## KGdS₂ (space group R3̄m, no. 166)
r2SCAN+rVV10 results
B0: 48 GPa

## Mg₃Pt₂Si₄ (space group C2/m, no. 12)
r²SCAN results
B0: 100 GPa

## MnPt₂Cu (space group P4/mmm, no. 123)
r²SCAN results
B0: 194 GPa

## HfZr₃Co₈ (space group R3m, no. 160)
r²SCAN results
B0: 170 GPa

## PdMo(NH₃)₄O₄ (space group I4₁/amd, no. 141)
r2SCAN+rVV10 results
B0: 33 GPa

## V5W5Cr2 (space group C2/m)
r²SCAN results
B0: 256 GPa

## BeAl₂SiN₄ (space group I4̄2m, no. 121)
r²SCAN results
B0: 219 GPa

## SrHgPb (space group P6₃mc, no. 186)
r²SCAN results
B0: 38 GPa